Calculated properties

orthorhombic dicobalt silicide (100), slab thickness = 7.3 Å; DFT-PBE; mean distance to the nearest neighbour 2.304 Å; distance between the film's outermost nuclei 6.469 Å; shortest distance between two atoms 2.249 Å